First-principles data

Q: What does DFT-r2SCAN give for CuInF6 in P312?
A: The highest magnetic moment on any atom is 1.24 Bohr magnetons, the saturation magnetisation μ_0M_s is 0.00 T and the min(E_non-FM) − E_FM is -5 meV per magnetic atom.

Task: estimate the r2SCAN+rVV10 result for rhombohedral Eu₃SnI₈ in R-3m, no. 166 (remark: the magnetic order is undecided).
Answer: highest magnetic moment on any atom 6.93 Bohr magnetons, saturation magnetisation μ_0M_s 0.48 T and min(E_non-FM) − E_FM 0.0 meV per magnetic atom

Q: What does r2SCAN+rVV10 give for beta-MoCl₃?
A: The highest magnetic moment on any atom is 1.63 Bohr magnetons, the saturation magnetisation μ_0M_s is 0.00 T and the min(E_non-FM) − E_FM is -210 meV per magnetic atom.

Task: estimate the DFT-r2SCAN result for Mn3ReN4 in P-43m (remark: the magnetic order is undecided).
Answer: highest magnetic moment on any atom 3.52 Bohr magnetons, saturation magnetisation μ_0M_s 0.00 T and magnitude of the spin polarization at the Fermi level 0.0 %

Task: estimate the r2SCAN+U result for NiAlO2 in R-3m (remark: the magnetic order is undecided).
Answer: highest magnetic moment on any atom 1.04 Bohr magnetons, saturation magnetisation μ_0M_s 0.30 T, magnitude of the spin polarization at the Fermi level 100 % and min(E_non-FM) − E_FM -1 meV per magnetic atom

Task: estimate the r2SCAN+U result for FeVF6 in Imma.
Answer: highest magnetic moment on any atom 4.08 Bohr magnetons, saturation magnetisation μ_0M_s 0.00 T and min(E_non-FM) − E_FM -39 meV per magnetic atom

Q: What does r2SCAN+U+rVV10 give for V2F7 in Pna21 (remark: the magnetic order is undecided)?
A: The highest magnetic moment on any atom is 1.52 Bohr magnetons, the saturation magnetisation μ_0M_s is 0.00 T and the min(E_non-FM) − E_FM is -4 meV per magnetic atom.

Q: What does DFT-r2SCAN give for monoclinic Li₂TcO₃ in C2/m, no. 12?
A: The highest magnetic moment on any atom is 0.98 Bohr magnetons.

Q: What does DFT-r2SCAN give for tetragonal EuPd₂Au in P4/mmm, no. 123?
A: The highest magnetic moment on any atom is 6.58 Bohr magnetons, the saturation magnetisation μ_0M_s is 0.00 T, the magnitude of the spin polarization at the Fermi level is 0.0 % and the min(E_non-FM) − E_FM is -8 meV per magnetic atom.

Task: estimate the DFT-r2SCAN result for orthorhombic KBaMn₂O₅ in Immm, no. 71.
Answer: highest magnetic moment on any atom 2.75 Bohr magnetons, saturation magnetisation μ_0M_s 0.00 T and min(E_non-FM) − E_FM -90 meV per magnetic atom

Task: estimate the r2SCAN+rVV10 result for tetragonal U₂CoBiSb₃ in P-4m2, no. 115.
Answer: highest magnetic moment on any atom 2.32 Bohr magnetons, saturation magnetisation μ_0M_s 0.00 T and magnitude of the spin polarization at the Fermi level 0.0 %

Q: What does DFT-r2SCAN give for V5O11 in C2?
A: The highest magnetic moment on any atom is 0.67 Bohr magnetons, the saturation magnetisation μ_0M_s is 0.06 T, the magnitude of the spin polarization at the Fermi level is 52 % and the min(E_non-FM) − E_FM is -11 meV per magnetic atom.

Task: estimate the DFT-r2SCAN result for trigonal K₂MnF₆ in P-3m1, no. 164.
Answer: highest magnetic moment on any atom 2.44 Bohr magnetons, saturation magnetisation μ_0M_s 0.00 T and min(E_non-FM) − E_FM -1 meV per magnetic atom

Task: estimate the DFT-PBE result for tetragonal FeIr in P4/mmm, no. 123.
Answer: highest magnetic moment on any atom 2.61 Bohr magnetons, saturation magnetisation μ_0M_s 0.00 T, magnitude of the spin polarization at the Fermi level 0.0 % and min(E_non-FM) − E_FM -125 meV per magnetic atom

Q: What does PBE+U give for monoclinic Ba₂CoSi₂O₇ in C2/c, no. 15?
A: The highest magnetic moment on any atom is 2.48 Bohr magnetons, the saturation magnetisation μ_0M_s is 0.00 T and the min(E_non-FM) − E_FM is -3 meV per magnetic atom.

Task: estimate the DFT-r2SCAN result for monoclinic CrMnFe₄As₂ in P2₁/m, no. 11.
Answer: highest magnetic moment on any atom 3.76 Bohr magnetons, saturation magnetisation μ_0M_s 0.00 T, magnitude of the spin polarization at the Fermi level 0.0 % and min(E_non-FM) − E_FM -65 meV per magnetic atom

Q: What does DFT-r2SCAN give for CsAgF3 in I4/mcm?
A: The highest magnetic moment on any atom is 0.42 Bohr magnetons, the saturation magnetisation μ_0M_s is 0.00 T and the min(E_non-FM) − E_FM is -26 meV per magnetic atom.

Q: What does DFT-r2SCAN give for tetragonal Sr₂Ca₅Ir₃N₁₀ in P4mm, no. 99?
A: The highest magnetic moment on any atom is 0.28 Bohr magnetons, the saturation magnetisation μ_0M_s is 0.04 T, the magnitude of the spin polarization at the Fermi level is 82 % and the min(E_non-FM) − E_FM is 1 meV per magnetic atom.

Task: estimate the r2SCAN+U result for Sr3CoO3I2 in P-6m2 (remark: the magnetic order is undecided).
Answer: highest magnetic moment on any atom 2.59 Bohr magnetons, saturation magnetisation μ_0M_s 0.16 T and min(E_non-FM) − E_FM 0.0 meV per magnetic atom

Task: estimate the DFT-r2SCAN result for tetragonal Mn₂FeCo₂ in I4/mmm, no. 139.
Answer: highest magnetic moment on any atom 3.37 Bohr magnetons, saturation magnetisation μ_0M_s 0.00 T, magnitude of the spin polarization at the Fermi level 0.0 % and min(E_non-FM) − E_FM -92.1 meV per magnetic atom

Task: estimate the DFT-PBE result for CsCrP2S7 in C2.
Answer: highest magnetic moment on any atom 2.60 Bohr magnetons, saturation magnetisation μ_0M_s 0.00 T and min(E_non-FM) − E_FM -10 meV per magnetic atom

Q: What does DFT-r2SCAN give for Mn6CoB6 in Cmmm (remark: the magnetic order is undecided)?
A: The highest magnetic moment on any atom is 2.69 Bohr magnetons, the saturation magnetisation μ_0M_s is 1.59 T, the magnitude of the spin polarization at the Fermi level is 25 % and the min(E_non-FM) − E_FM is 4 meV per magnetic atom.

Q: What does DFT-PBE give for orthorhombic Gd₅Si₂Sb₂ in Cmce, no. 64?
A: The highest magnetic moment on any atom is 7.20 Bohr magnetons, the saturation magnetisation μ_0M_s is 1.77 T, the magnitude of the spin polarization at the Fermi level is 13 % and the min(E_non-FM) − E_FM is 11 meV per magnetic atom.

Q: What does DFT-r2SCAN give for tetragonal MnFePd₂ in P4/mmm, no. 123?
A: The highest magnetic moment on any atom is 4.07 Bohr magnetons, the saturation magnetisation μ_0M_s is 0.00 T, the magnitude of the spin polarization at the Fermi level is 0.0 % and the min(E_non-FM) − E_FM is -21 meV per magnetic atom.